With LDA, we obtain for monoclinic Be₂MgS₃ (Cc, #9) (remark: doubtful: it includes the strain energy of another functional's geometry) an energy of formation of -1.25 eV/atom.
With r²SCAN, we obtain for tetragonal TaCrSr₂O₆ (I4/m, #87) (remark: not the ground state) an energy of formation of -3.16 eV/atom.
With SevenNet-0 (machine-learned potential), we obtain for InAl2As2P (P3m1) an energy of formation of -0.41 eV/atom.
With SOGGA11, we obtain for cubic InScFr₂I₆ (Fm-3m, #225) an energy of formation of -1.15 eV/atom.
With GGA-PBEsol, we obtain for orthorhombic W₂GeSi₃ (Amm2, #38) an energy of formation of -0.33 eV/atom.
With OFR2, we obtain for hexagonal CrHf₂N (P6₃/mmc, #194) (remark: not the ground state) an energy of formation of -0.80 eV/atom.
With r²SCAN, we obtain for cubic La₄Se₃S (Pm-3m, #221) an energy of formation of -2.30 eV/atom.
With WC, we obtain for tetragonal VNbTi₄Si₄ (P4/m, #83) an energy of formation of -0.78 eV/atom.
Calculations on Nb8Ni3Ru (C2/m) with r²SCAN yield an energy of formation of -0.09 eV/atom.
Calculations on trigonal Al₉RhMo₂ (P312, #149) with r2SCAN+SOC yield an energy of formation of -0.32 eV/atom.
Calculations on rhombohedral GaIn₃PSb₃ (R3m, #160) with r2SCAN+D4 yield an energy of formation of -0.21 eV/atom.
Calculations on cubic Pt₄LaCa (F-43m, #216) with MS-B86bl yield an energy of formation of -1.04 eV/atom.
Calculations on rhombohedral Ga₂Ag₂S₃Se (R3m, #160) with rVV10 yield an energy of formation of -0.17 eV/atom.
With r2SCAN+D3(BJ), we obtain for hexagonal AlNaAsH (P6₃mc, #186) an energy of formation of -0.55 eV/atom.
With HSE, we obtain for HfMoSn2S8 (C2/m) an energy of formation of -0.69 eV/atom.
With MACE-MPA-0+D3(BJ) (machine-learned potential), we obtain for tetragonal AlLi₂BS₄ (I-4, #82) an energy of formation of -1.13 eV/atom.
Calculations on orthorhombic SnMgPAs (I2₁2₁2₁, #24) with LDA yield an energy of formation of -0.28 eV/atom.
Calculations on tetragonal AgCuSO₄ (I-4, #82) with MACE-MPA-0 (machine-learned potential) yield an energy of formation of -1.00 eV/atom.
With PET-OMat-S (machine-learned potential), we obtain for tetragonal LiMgCa (I4mm, #107) an energy of formation of -0.04 eV/atom.
With GGA-PBEsol, we obtain for Ti2Nb4C3 (P-3m1) an energy of formation of -0.58 eV/atom.
Calculations on tetragonal PdRuGe₂ (P4/mmm, #123) with LDA yield an energy of formation of -0.22 eV/atom.
Calculations on trigonal PbK₂Se₂ (P-3m1, #164) with r²SCAN yield an energy of formation of -0.96 eV/atom.
Calculations on orthorhombic AgAuCaBa (Amm2, #38) with r²SCAN yield an energy of formation of -0.52 eV/atom.
Calculations on monoclinic La₄C₄S₃O (Cm, #8) with r2SCAN+D3(BJ) (remark: doubtful: it includes the strain energy of another functional's geometry) yield an energy of formation of -1.55 eV/atom.